crystal; system; theory; EA [eV]
GaSe; two-dimensional crystal, -1% in-plane biaxial strain; PBE+D3(BJ); 3.46